homogeneous gas reaction Al(CH3)2Cl + O → Al(CH2)(CH3)Cl + OH (abstraction by O); ωB97X-D3(BJ); reacting C-H bond length in reactant 1: 1.10 angstrom; Mayer bond index for the C-H bond that reacts in the first reactant: 0.93; Hirshfeld charge of Al in the first reactant: 0.58 e; net atomic charge on the first reactant's reaction-site C from Hirshfeld population analysis: -0.31 e
Cu(iPr-amd) + NH2 → Cu(CH3CH(CH2)NC(CH3)NCH(CH3)CH3) + NH3 in the gas phase, iPr-amd: N,N'-diisopropylacetamidinate; ωB97X-D3(BJ); reacting C-H bond length in reactant 1: 1.10 angstrom; Mayer bond index for the C-H bond that reacts in the first reactant: 0.97; Hirshfeld charge of Cu in the first reactant: 0.36 e; net atomic charge on the first reactant's reaction-site C from Hirshfeld population analysis: -0.13 e